Simulation summary

r2SCAN gives Nb replacing Ti at the peak of the γ-surface path for a 1/3[-12-10] displacement on (10-10) in Ti (space group P63/mmc) (remark: this method probably overstates the magnetism) a magnetic moment of Nb at the site nearest the fault plane of 0.27 Bohr magnetons and a magnetic moment of the niobium atom at a site remote from the fault plane of 0.00 Bohr magnetons.